We ran HISS on ZnPbTe₂ (space group P4̄m2) and found that its theoretical E_g is 0.65 eV.
When AlTaPt2 (space group Pmm2) is calculated with HISS+SOC, the theoretical E_g is 0.00 eV.
We ran HSE06 on TlMgAsCl₆ (space group P312) (constrained to the MgTlSbCl₆ lattice) and found that its theoretical E_g is 4.16 eV.
We ran PBEsol on GaHgSe₂ (space group R3̄m) and found that its theoretical E_g is 0.00 eV.